## Al at the Σ11 (113)[1-10] symmetric tilt grain boundary in bcc Mo, segregation site: most compressed Mo, boundary area per solute atom = 0.99 nm²
r2SCAN meta-GGA results
remark: this method missed its lab check
impurity segregation energy with respect to the substitutional position in bulk Mo (negative = attractive): -0.47 eV